First-principles data

C12H22Br2 (space group C2/c, no. 15); r²SCAN+rVV10; avg. Bader vol. (C): 8.6 Å3; avg. Bader vol. (H): 6.1 Å3; avg. Bader vol. (Br): 34.9 Å3
Ti3NbC4 (titanium niobium carbide) (space group Cmmm, no. 65); DFT (r2SCAN); ε′(633 nm): 13; imaginary part of the dielectric function at 633 nm: 14